Computed values

* Ce2Pt6Ga (C2/m): DFT-r2SCAN (remark: the magnetic order is undecided) magnetic moment per atom 0.00 μB per atom
* La4Pd2ThTe8 (C2): r²SCAN+rVV10 magnetic moment per atom 0.00 μB per atom